PBE+rVV10L run on Mn9Ag2IrN3 [P-3m1, No. 164] (remark: doubtful: it includes the strain energy of another functional's geometry) finished: excess enthalpy over a mechanical mixture of Pm-3m Mn3IrN and Pm-3m Mn3AgN = -4.645 meV per atom